Calculated properties

According to PW91, Pd2CoRuSi8 (No. 10) has a density of states N(E) averaged over approximately E_F ± 0.4 eV of 0.264 states/eV per atom.

According to LDA, a neutral tellurium-on-sulfur antisite defect (site 1 of 2) in Ga4TeSeS2 (No. 156) (32-atom supercell) has a theoretical largest spacing between adjacent energy levels near the Fermi level of 0.409 eV and a theoretical occupied-unoccupied gap of 0.409 eV.

According to GGA-PBE, SnGeSi2O8 (No. 5) has a theoretical bandgap energy of 3.3 eV.

At the HSE06+D3(BJ) level, a neutral Hf vacancy (site 3 of 3) in Hf3SSe5 (P3m1) (63-atom cell) (remark: doubtful: the moment doesn't fit the electron count, so bands are partly filled on this k-mesh) shows a total spin magnetic moment of the cell of 3 Bohr magnetons and a largest atomic spin magnetic moment of 0.287 Bohr magnetons.

According to GGA-PBEsol, a manganese arsenide(001) slab (No. 62) (slab thickness = 6.0 Å) has an electron work function of 4.9 eV.

At the r2SCAN+rVV10 level, NbTaLiNaO6 (No. 146) (remark: doubtful) shows an electron effective mass of 2.16 m_e.

According to GGA-PBE, ordered Mo0.5W0.5O2 (No. 7) (remark: doubtful: it includes the strain energy of another functional's geometry) has a formation enthalpy of -1.9 eV per atom.

According to GGA-PBEsol, a NiFeB2(010) slab (No. 11) (slab thickness = 9.1 Å) has an electron work function of 5.3 eV.

According to GGA-PBE, a lanthanum dopant on an indium site (site 1 of 3) in In3ScO6 (No. 146) (sublattice concentration 1/9) has an energy of substitution of -4.3 eV.

At the GGA-PBEsol level, a RhRu(11-20) slab (No. 187) (slab thickness = 8.1 Å) shows a mean nearest-neighbour (NN) spacing of 2.563 Å, a distance between the top and bottom atomic planes of the slab of 6.593 Å and a minimum interatomic distance of 2.514 Å.

According to GGA-PBE, P substituting for Se (site 1 of 4) in a sheet of Sb3GaSe4Te2 (1 in 8) (remark: doubtful) has a total spin magnetic moment of the cell of 0.328 Bohr magnetons and a largest atomic spin magnetic moment of 0.039 Bohr magnetons.

At the LDA level, a two-dimensional structure of 2H-tungsten disulfide (No. 194) (2L) shows a cleaving energy of 0.3 J/m^2.

At the r²SCAN level, In2GaTe2S2 (Pm) shows a density of states N(E) averaged over approximately E_F ± 0.4 eV of 0.249 states/eV per atom.

At the PET-MAD-S 1.6+D3(BJ) (machine-learned potential) level, a tantalum phosphide(110) slab (No. 109) (slab thickness = 7.0 Å) shows a surface formation energy of 2.8 J/m^2.

According to optB88-vdW, a zinc silicon nitride(11-20) slab (No. 156) (slab thickness = 7.6 Å) has a surface formation energy of 1.2 J/m^2.

At the PET-OMAD-S (machine-learned potential) level, the (11-20) surface of VMoN2 (P-6m2) (4.2 Å film) shows a surface formation energy of 2.7 J/m^2.